Computed values

According to r2SCAN+rVV10, wurtzite AlN with 16.7% B and 16.7% Lu on the cation sublattice (fully relaxed Al<sub>32</sub>B<sub>8</sub>Lu<sub>8</sub>N<sub>48</sub> supercell, one special quasi-random structure) has a static relative permittivity ε<sub>r</sub> normal to c at constant strain of 10.09 and an ε<sub>∥</sub>(0) for E ∥ c at fixed strain of 13.23.
At the r2SCAN+rVV10 level, wurtzite AlN with 8.33% Li and 16.7% Ti on the cation sublattice (fully relaxed Al<sub>36</sub>Ti<sub>8</sub>Li<sub>4</sub>N<sub>48</sub> supercell, one special quasi-random structure) shows a static relative permittivity ε<sub>r</sub> normal to c at constant strain of 9.43 and an ε<sub>∥</sub>(0) for E ∥ c at fixed strain of 11.62.
At the LDA level, wurtzite AlN with La on 8.33% of the cation sites ((0001) film at +3% biaxial strain, one quasi-random Al44La4N48 cell) (remark: not checked against measurements) shows a static relative permittivity ε<sub>r</sub> normal to c at constant strain of 10.44 and an ε<sub>∥</sub>(0) for E ∥ c at fixed strain of 12.80.
At the r2SCAN+rVV10 level, wurtzite AlN with 12.5% Zn and 4.17% Mo on the cation sublattice (fully relaxed Al<sub>40</sub>Zn<sub>6</sub>Mo<sub>2</sub>N<sub>48</sub> supercell, one special quasi-random structure) (remark: the gap is narrow, which makes responses unsure) shows a static relative permittivity ε<sub>r</sub> normal to c at constant strain of 9.31 and an ε<sub>∥</sub>(0) for E ∥ c at fixed strain of 11.76.
At the LDA level, wurtzite AlN with Hf on 6.25% of the cation sites and compensating vacancies on 2.08% of the cation sites ((0001) film at +1% biaxial strain, one quasi-random Al44Hf3N48 cell) (remark: not checked against measurements) shows a static relative permittivity ε<sub>r</sub> normal to c at constant strain of 8.73 and an ε<sub>∥</sub>(0) for E ∥ c at fixed strain of 10.82.
According to r2SCAN+rVV10, erbium-doped wurtzite GaN (8.33% of cation sites) (fully relaxed Ga<sub>44</sub>Er<sub>4</sub>N<sub>48</sub> supercell, one special quasi-random structure) (remark: not checked against measurements) has a static relative permittivity ε<sub>r</sub> normal to c at constant strain of 9.97 and an ε<sub>∥</sub>(0) for E ∥ c at fixed strain of 11.35.
According to LDA, wurtzite GaN with Y on 16.7% of the cation sites ((0001) film at +1% biaxial strain, one quasi-random Ga40Y8N48 cell) (remark: not checked against measurements) has a static relative permittivity ε<sub>r</sub> normal to c at constant strain of 11.09 and an ε<sub>∥</sub>(0) for E ∥ c at fixed strain of 13.26.
At the GGA-PBEsol level, wurtzite AlN with 25% Mg and 25% Zr on the cation sublattice (fully relaxed Al<sub>24</sub>Mg<sub>12</sub>Zr<sub>12</sub>N<sub>48</sub> supercell, one special quasi-random structure) shows a static relative permittivity ε<sub>r</sub> normal to c at constant strain of 10.71 and an ε<sub>∥</sub>(0) for E ∥ c at fixed strain of 17.64.
According to r2SCAN+rVV10, wurtzite ZnO with Si on 2.08% of the cation sites and compensating vacancies on 2.08% of the cation sites (stress-free, one quasi-random Zn46SiO48 cell) (remark: not checked against measurements) has a static relative permittivity ε<sub>r</sub> normal to c at constant strain of 8.95 and an ε<sub>∥</sub>(0) for E ∥ c at fixed strain of 9.83.
According to r2SCAN+rVV10, wurtzite AlN with 16.7% Ca and 16.7% Hf on the cation sublattice ((0001) film, equibiaxial strain -3%, one SQS realization, cell contents Al<sub>32</sub>Ca<sub>8</sub>Hf<sub>8</sub>N<sub>48</sub>) (remark: not checked against measurements) has a static relative permittivity ε<sub>r</sub> normal to c at constant strain of 9.57 and an ε<sub>∥</sub>(0) for E ∥ c at fixed strain of 11.28.
According to GGA-PBEsol, wurtzite Al<sub>0.67</sub>Sc<sub>0.33</sub>N with 2.08% Zn and 2.08% Ti on the cation sublattice (fully relaxed Al<sub>30</sub>Sc<sub>16</sub>TiZnN<sub>48</sub> supercell, one special quasi-random structure) has a static relative permittivity ε<sub>r</sub> normal to c at constant strain of 10.23 and an ε<sub>∥</sub>(0) for E ∥ c at fixed strain of 14.80.
At the r²SCAN level, wurtzite AlN with 16.7% Mg and 8.33% Ta on the cation sublattice ((0001) film, equibiaxial strain -1%, one SQS realization, cell contents Al<sub>36</sub>Mg<sub>8</sub>Ta<sub>4</sub>N<sub>48</sub>) (remark: not checked against measurements) shows a static relative permittivity ε<sub>r</sub> normal to c at constant strain of 8.36 and an ε<sub>∥</sub>(0) for E ∥ c at fixed strain of 10.06.